- tetragonal MnCo₄Al₅ (P4/mmm, #123), (100) facet, outermost layer MnCo₄, subsurface 5 Al: r²SCAN vacuum work function 4.2 eV
- Sc2Mn3Ru (C2/m), (110) surface, ending in Mn over Sc: r²SCAN vacuum work function 3.5 eV
- tetragonal Fe₃Co (P4/mmm, #123), (100) facet, outermost layer FeCo, subsurface 2 Fe: r²SCAN vacuum work function 4.8 eV
- Nb2VSe4 (C2/m), (40-1) surface, ending in Se over Nb: r²SCAN vacuum work function 5.1 eV